Crystal, Symmetry, Functional, Result
La4PdAgAu2, No. 166, r²SCAN, spectral width of the indefinite-permittivity range 0.00 eV; average interband ε₂ between 800 and 2500 nm 23
C19H13Cl2NO2S, No. 2, r2SCAN+rVV10, electron effective mass m* 8.10 m₀